r2SCAN with hybrid band edges gives amorphous Lu0.7Sn0.3O1.65 on GaN (remark: a learned potential made the glass) a hole barrier of 1.14 eV.
r2SCAN with HSE06 band edges predicts that a film of Ag$_{3}$Nb on amorphous SiO$_{2}$ (remark: a learned potential made the glass; doubtful) has a hole barrier of 5.337 eV.
r2SCAN with hybrid band edges predicts that amorphous Zn0.9Ge0.1O1.1 on GaN (remark: a learned potential made the glass) has a hole barrier of 0.496 eV.
r2SCAN with HSE06 band edges predicts that a film of crystalline V$_{3}$WN$_{4}$ on amorphous ZrO$_{2}$, interfacial oxygen 7 nm⁻² (remark: a learned potential made the glass; doubtful) has a hole barrier of 2.696 eV.